transition-state theory on rev-vdW-DF2//r2SCAN+rVV10 (no better than guessing on published processes) predicts that the initial uptake of dicarbonyl(methylcyclopentadienyl)(nitrosyl)molybdenum with no inhibitor on bare Mo(110) versus methylated amorphous SiO₂ (a model of SiOCH), with 2.8 Si-CH₃ and 1.4 OH per nm² (precursor at 10 Pa) (remark: this method missed its lab check on sticking probabilities; first steps on ideal surfaces, not a film's selectivity; one patch of a glass that a learned potential made; the slab may have a lower form; this approach missed its lab check on selectivity; uptake on Mo(110) may be too high) has a log10 of the uptake rate on Mo(110) over that on SiOCH (150 °C) of 13.2, a log10 of the uptake rate on Mo(110) over that on SiOCH (250 °C) of 11.8 and a log10 of the uptake rate on Mo(110) over that on SiOCH (350 °C) of 10.8.